We ran r2SCAN + transition-state theory with a kT/h prefactor on an N vacancy near the interface of Si3N4 deposited on the polar faces of GaN (1.5 Å into the amorphous Si3N4 from interface 1, the Ga face, (0001), of GaN against Si3N4, total charge +2, reaction: H in the N vacancy → the vacancy + H on a nearby anion) (remark: one path at one site in one model; not checked against measurements) and found that its base-10 logarithm of the zero-point-corrected forward rate in s⁻¹ at 125 °C is -3.3, its base-10 logarithm of the zero-point-corrected forward rate in s⁻¹ at 400 °C is 3.6, its log10 k_r (s⁻¹, ZPE-corrected, T = 125 °C) is -11.8 and its log10 k_r (s⁻¹, ZPE-corrected, T = 400 °C) is -1.4.